Calculated properties

Q: What does transition-state theory on r2SCAN+rVV10 give for the reaction Bi (adatom) + Sb (top layer) → Bi (top layer) + Sb (adatom) (an adatom's exchange into the top layer) on unpassivated clean GaSb(110) surface (1.58 nm² cell) (remark: not checked against measurements)?
A: The log10(k/s⁻¹) at 400 °C is 5.5, the log10(k/s⁻¹) at 550 °C is 6.8 and the log10(k/s⁻¹) at 700 °C is 7.7.

Task: estimate the ωB97M-V//ωB97X-D3(BJ) result for gaseous CF3COMe (name: 1,1,1-trifluoroacetone) (remark: not checked against measurements).
Answer: vertical detachment energy of the anion 0.94 eV

Q: What does rev-vdW-DF2 give for the elementary step W(OH)* → W* + OH* on the Si-terminated (112) surface of the tetragonal polymorph of WSi2?
A: The W–O distance in the transition state, breaking bond is 2.27 Å, the rigid-slab imaginary frequency at the first-order saddle point, given as a positive number is 192 cm-1, the total net Bader charge of the adsorbed species in the TS geometry is -0.34 e and the ZPE(TS) − ZPE(reactant state) is -0.01 eV.

Q: What does r2SCAN-D4/SMD//B3LYP-D4 give for the aqueous cleavage of the Si-Si bond of SiH(NH2)2-SiH3 (a cluster model of silicon-rich nitride) by HF2⁻ (3 further explicit waters, etchant at 1 mol/L, associative path) (remark: this method missed its lab check; in ωB97M-V/SMD it lies below a neighboring minimum, so is no barrier from that side)?
A: The Gibbs free energy change at 25 °C from the separated reactants to transition state 1 (Si-F bond-forming step) is 25.5 kJ mol⁻¹.

Task: estimate the r2SCAN with semicore states result for a Zn atom (bonded to 4 O at 1.97 to 2.02 Å) in amorphous In-Ga-Zn-O (In:Ga:Zn = 1:3:6) (defect-free, quenched sample 2) (remark: such values missed their lab check; a learned potential made the glass).
Answer: ⁶⁷Zn NQCC (C_Q) 18.3 MHz

Q: What does r2SCAN+rVV10 give for the reaction WCl5 → WCl4* + Cl* (dissociative adsorption) on clean (111) surface of Cu (0.88 nm² cell)?
A: The difference in zero-point energy between the transition state and the adsorbed state is -0.01 eV, the zero-point energy correction to the transition-state energy relative to the separated reactants is -0.01 eV, the ZPE(adsorbed state before reaction) − ZPE(separated reactants) is 0.00 eV and the difference in zero-point energy between the product and the separated reactants (product minus reactants) is 0.00 eV.

Q: What does r2SCAN on r2SCAN+rVV10 geometries give for a slab model of the orthorhombic Pca21 Hf0.5Zr0.5O2 (001) surface (free-standing, 6 cation layers) (polar axis c, Hf and Zr in alternate planes, with 2 × (OH⁻ added on the positive face and H⁺ added on the negative face) per 26 Å² cell, faces named by its polarization as cut) (remark: not checked against measurements; the film left that phase as it relaxed, and what it became depends on the search)?
A: The slab energy in excess of the bulk crystal and free H2O at 0 K, divided by the total area of both surfaces is 0.261 J/m^2 and the relative energy (references: bulk monoclinic P21/c and free H2O, 0 K) is 127.0 meV per cation.

Q: What does DFT (r2SCAN) give for the Σ11 (332) STGB with a [1-10] tilt axis in fcc Al?
A: The site-to-nucleus distance of the largest interstitial site is 2.29 Å.

Task: estimate the HSE06-D3(BJ)//r2SCAN+rVV10 result for the reaction [C6H6N]* + MoCl5 → Cl* + [C6H6N]MoCl4 at a full inhibitor layer of aniline (bound by aniline + OH* → C6H6N* + H2O; 4.5 per nm²) on a-Al2O3 with an OH site density of 7.2 sites/nm² (1.11 nm² cell) (remark: not checked against measurements; a higher saddle may lie on the way; from a constrained structure, not a true saddle; its electronic state is in doubt; one patch of a glass that a learned potential made; the constraint may raise the top; the slab has a lower form).
Answer: activation energy from the adsorbed state 2.29 eV

Task: estimate the DFT (r2SCAN) result for an O atom (bonded to 1 In and 2 Ga; 3.23 Å from the defect) at interstitial H (charge +1; as a hydroxyl; nearest metals Ga at 2.5 Å, Zn at 2.7 Å, Zn at 2.7 Å, In at 2.8 Å and Zn at 2.8 Å) in amorphous InGaZnO4 cooled from the melt at 3 K/ps (remark: such values missed their lab check; a learned potential made the glass).
Answer: NQCC C_Q for ¹⁷O 4.13 MHz and η (EFG) 0.51

Q: What does DFT (LDA) give for Ba-doped antipolar orthorhombic Pbca HfO2 with 3.12% Ba on the cation sites and 1.56% charge-compensating O vacancies on the O sites (clamped to the polar phase's (001) plane at +1% biaxial strain, in its own lowest orientation, one quasi-random Hf31BaO63 cell) (remark: not checked against measurements)?
A: The ΔE relative to the polar Pca2_1 film is -23.6 meV per formula unit.

Task: estimate the r2SCAN+rVV10 result for the reaction Mo(CO)5* + H2 → Mo(CO)4(H2)* + CO on TiN(111), with a full layer of O in the places of the next N, and H on one O in three, carrying the product of Mo(CO)6 → Mo(CO)5* + CO (0.93 nm² cell) (remark: the precursor's own reaction is doubtful; the saddle may be that of another motion).
Answer: d_TS(Mo–H) of the bond formed in the reaction 3.22 Å, Mo–C separation at the saddle point for the bond that breaks 3.80 Å and lower bound on the magnitude of the imaginary vibrational frequency at the transition state 78 cm-1